Calculated properties

bare C54-phase TiSi$_{2}$(001), F atom (bonded to Ti of the surface; one of 2 alike) of reacted NF3 (split into N (on Si and Ti), F (on Si) and 2 × F (on Ti)), at a coverage of 0.64/nm² / RPBE ΔSCF on r2SCAN+rVV10 geometries (remark: not checked against measurements; the thin slab distorts; the surface is metastable, as it has a lower form; other products may be lower) / core-level F 1s binding-energy shift (relative to F bonded to N in gaseous NF3, after adding the adsorbate-free surface's work function): -7.29 eV
hydroxylated monoclinic HfO2(-111), with 2.3 terminal OH and 2.3 bridging OH per nm², F atom (bonded to Hf of the surface) of intact adsorbed ClF3, coverage 0.76 per nm² / r2SCAN ΔSCF on r2SCAN+rVV10 geometries (remark: not checked against measurements; partly dissociated, with a bond stretched by over 18%; at best metastable, as a reacted form is lower; less sure, as electrons probably drifted into a level that the hole pulls down) / core-level F 1s binding-energy shift (relative to F bonded to Cl in gaseous ClF3, 1.71 Å from its heavy neighbour): -2.90 eV / final-state (screening) part of the F 1s shift (relative to F bonded to Cl in gaseous ClF3, 1.71 Å from its heavy neighbour): -1.98 eV
TiN(111) covered by 2/3 ML O + 1/3 ML OH, both on the N sites that continue the bulk lattice, F atom (bonded to Ti of the surface) of adsorbed atomic F, at a coverage of 1.08/nm² / PBEsol ΔSCF on r2SCAN+rVV10 geometries (remark: not checked against measurements; an idealized termination; a bond of the surface opens; the hole is probably overscreened in this small cell) / core-level F 1s binding-energy shift (relative to F bonded to H in gaseous HF, after adding the adsorbate-free surface's work function): -5.51 eV
hydrogen-passivated Si(110) surface with one H per outermost Si atom, F atom (in CHF2; bonded to C; one of 2 alike) of reacted CF2 (turned into CHF2 (with H from the slab, on Si)), at a coverage of 0.80/nm² / PBEsol ΔSCF on r2SCAN+rVV10 geometries (remark: not checked against measurements; other products may be lower) / core-level F 1s binding-energy shift (relative to F bonded to C in gaseous CF2): -4.36 eV
hydroxylated α-Al$_{2}$O$_{3}$(0001) slab carrying 15.3 bridging OH groups per square nanometer of surface, F atom (in C2F3O2; bonded to C; accepting an H bond from O; one of 3 alike) of the adsorbed product of the step OH* + CF3COOH → O2CCF3* + H2O, at a coverage of 0.73/nm² / r2SCAN ΔSCF on r2SCAN+rVV10 geometries (remark: not checked against measurements; the product may have lower forms) / core-level F 1s binding-energy shift (relative to F bonded to C in gaseous CF3COOH): -2.05 eV / initial-state part of the F 1s shift (relative to F bonded to C in gaseous CF3COOH): -0.91 eV / final-state (screening) part of the F 1s shift (relative to F bonded to C in gaseous CF3COOH): -1.14 eV
amorphous SiO2 with 2.1 OSiMe3 and 2.1 OH per nm², F atom (bonded to Si of the surface) of reacted MoF6 (split into CH3F5Mo (with CH3 from the slab, with no bond to the surface) and F (on Si)), at a coverage of 0.69/nm² / PBEsol ΔSCF on r2SCAN+rVV10 geometries (remark: not checked against measurements; one small patch, and a learned potential made the glass; the surface is metastable, as it has a lower form; other products may be lower) / core-level F 1s binding-energy shift (relative to F bonded to Mo in gaseous MoF6): -1.58 eV
clean RuAl(110), F atom (bonded to Ta; F-Ta 1.87 Å) of intact adsorbed TaF5, at a coverage of 1.00/nm² / PBEsol ΔSCF on r2SCAN+rVV10 geometries (remark: not checked against measurements) / core-level F 1s binding-energy shift (relative to F bonded to Ta in gaseous TaF5, 1.84 Å from its heavy neighbour, after adding the adsorbate-free surface's work function): -3.86 eV
wurtzite GaN, $\mathrm{F_{N}}$-$\mathrm{F_{i}}$ pair, charge +1, atom: F with 2 Ga at 1.92 to 1.93 Å and 1 F at 2.13 Å, part of the defect / r2SCAN ΔSCF (remark: such values missed their lab check, which had only other elements) / core-level F 1s binding-energy shift (relative to F on N's site at charge +2): -1.44 eV / initial-state part of the F 1s shift (relative to F on N's site at charge +2): -1.96 eV / final-state (screening) part of the F 1s shift (relative to F on N's site at charge +2): 0.52 eV
amorphous InGaZnO$_{4}$ bearing 6.9 OH groups per square nanometer, F atom (bonded to B; one of 2 alike) of intact adsorbed BF3, at a coverage of 0.86/nm² / PBEsol ΔSCF on r2SCAN+rVV10 geometries (remark: not checked against measurements; one small patch, and a learned potential made the glass; the surface is metastable, as it has a lower form; partly dissociated, with a bond stretched by over 18%; a bond of the surface opens) / core-level F 1s binding-energy shift (relative to F bonded to B in gaseous BF3): -4.03 eV
adsorbate-free Rh (111) facet, F atom (bonded to Ta; one of 3 alike) of intact adsorbed TaF5, at a coverage of 1.01/nm² / PBEsol ΔSCF on r2SCAN+rVV10 geometries (remark: not checked against measurements) / core-level F 1s binding-energy shift (relative to F bonded to Ta in gaseous TaF5, 1.88 Å from its heavy neighbour, after adding the adsorbate-free surface's work function): -2.94 eV
bare (010) surface of NiSi (space group Pnma, b < a and b < c), F atom (bonded to W, and to Si of the surface; F-W 2.25 Å, F-surface Si 1.68 Å) of intact adsorbed WF6, at a coverage of 0.89/nm² / PBEsol ΔSCF on r2SCAN+rVV10 geometries (remark: not checked against measurements; the thin slab distorts; the surface is metastable, as it has a lower form; partly dissociated, with a bond stretched by over 18%; at best metastable, as a reacted form is lower) / core-level F 1s binding-energy shift (relative to F bonded to W in gaseous WF6, after adding the adsorbate-free surface's work function): -2.58 eV
adsorbate-free Ru (0001) facet, F atom (bonded to S; one of 2 alike) of intact adsorbed SF4, at a coverage of 0.99/nm² / r2SCAN ΔSCF on r2SCAN+rVV10 geometries (remark: not checked against measurements; at best metastable, as a reacted form is lower) / core-level F 1s binding-energy shift (relative to F bonded to S in gaseous SF4, 1.56 Å from its heavy neighbour, after adding the adsorbate-free surface's work function): -5.57 eV / initial-state part of the F 1s shift (relative to F bonded to S in gaseous SF4, 1.56 Å from its heavy neighbour, after adding the adsorbate-free surface's work function): -2.00 eV / final-state (screening) part of the F 1s shift (relative to F bonded to S in gaseous SF4, 1.56 Å from its heavy neighbour, after adding the adsorbate-free surface's work function): -3.57 eV
clean NiAl(110), F atom (in F3S; bonded to S; one of 3 alike) of reacted SF6 (split into F3S (on Ni) and 3 × F (on Al)), at a coverage of 1.08/nm² / PBEsol ΔSCF on r2SCAN+rVV10 geometries (remark: not checked against measurements; other products may be lower) / core-level F 1s binding-energy shift (relative to F bonded to S in gaseous SF6, after adding the adsorbate-free surface's work function): -3.74 eV
bare Mo(110), F atom (bonded to 3 Mo of the surface; one of 3 alike) of the adsorbed product of the step WF4* → WF3* + F* (earlier: WF6 dissociates at its bond to F, then the fragment gives F to the face), coverage 0.89 per nm² / RPBE ΔSCF on r2SCAN+rVV10 geometries (remark: not checked against measurements; the product may have lower forms) / core-level F 1s binding-energy shift (relative to F bonded to W in gaseous WF6, after adding the adsorbate-free surface's work function): -4.15 eV
adsorbate-free Ir (111) facet, F atom (bonded to C; one of 6 alike) of intact adsorbed hexafluoroacetylacetone (enol), at a coverage of 0.98/nm² / r2SCAN ΔSCF on r2SCAN+rVV10 geometries (remark: not checked against measurements) / core-level F 1s binding-energy shift (relative to F bonded to C in gaseous Hhfac, 1.35 Å from its heavy neighbour, after adding the adsorbate-free surface's work function): -1.96 eV / initial-state part of the F 1s shift (relative to F bonded to C in gaseous Hhfac, 1.35 Å from its heavy neighbour, after adding the adsorbate-free surface's work function): -0.13 eV / final-state (screening) part of the F 1s shift (relative to F bonded to C in gaseous Hhfac, 1.35 Å from its heavy neighbour, after adding the adsorbate-free surface's work function): -1.83 eV
bare W(110), F atom (bonded to 2 W of the surface) of reacted ClF3 (split into Cl (on W) and 3 × F (on W)), coverage 0.88 per nm² / RPBE ΔSCF on r2SCAN+rVV10 geometries (remark: not checked against measurements; other products may be lower) / core-level F 1s binding-energy shift (relative to F bonded to Cl in gaseous ClF3, the mean over its unlike such atoms, after adding the adsorbate-free surface's work function): -3.83 eV